bare Cu(111) vs. a-SiO2 (4.1 OH/nm²), initial uptake of MoCl5 after the inhibitor acetic acid (100 Pa; a layer with a one-molecule gap in each cell wherever it stays), precursor at 10 Pa | transition-state theory on r²SCAN+rVV10 (no better than guessing on published processes) (remark: this method missed its lab check on sticking probabilities; first steps on ideal surfaces, not a film's selectivity; one patch of a glass that a learned potential made; the slab has a lower form; this approach missed its lab check on selectivity; uptake on Cu(111) is rough) | log10 of the uptake rate ratio of Cu(111) to SiO2 at 250 °C 6.4